Simulation summary

1. Zn₂PdNiRh₂Ca₄ in Cm, No. 8: r2SCAN average distance from Pd to its 10 nearest neighbors 2.892 Å, average distance from Ni to its 10 nearest neighbors 2.846 Å